Computed values

NiRuTi2Ge2 (space group Pmn21), Si_Ge (next to 1 Ni, 3 Ru and 5 Ti), 1 out of 8
functional: HSE
substitution energy: -0.8 eV

CaPtSiGe2 (space group I4mm), Cd substituting for Ca, 1 in 5
functional: HSE
substitution energy: 3.1 eV

Ge13Si (space group R3), Sn_Ge (site 5 of 5), 1 out of 52
functional: vdW-DF-cx
remark: doubtful: it includes the strain energy of another functional's geometry
substitution energy: 0.2 eV

PdTa2S6 (space group C2/m), Fe_Pd, 1 out of 5
functional: MACE-MPA-0 (machine-learned potential)
remark: doubtful: it includes the strain energy of another functional's geometry
substitution energy: 0.5 eV

NbTaAsP (space group Pc), Zr_Ta (site 1 of 2), 1 out of 8
functional: AM05
remark: doubtful: it includes the strain energy of another functional's geometry
substitution energy: -0.6 eV

Ag3Au2 (space group I4/mmm), Pt_Ag (next to 4 Ag and 8 Au), 1 out of 15
functional: PET-OMat-S (machine-learned potential)
substitution energy: 0.2 eV

zinc-blende CdSe, Hg_Cd, 1 out of 16
functional: MACE-MPA-0 (machine-learned potential)
substitution energy: 0.9 eV

Ti6HfSiC4 (space group P-6m2), Ag_Ti (site 2 of 3), 1 out of 24
functional: SCAN+rVV10
remark: doubtful: it includes the strain energy of another functional's geometry
substitution energy: 3.1 eV